Q: What does rev-vdW-DF2 give for Bi3Sr7O2 (I4/mmm, no. 139)?
A: The electronic DOS in a window of about ±0.4 eV centered on the Fermi energy is 0.388 states/eV per atom.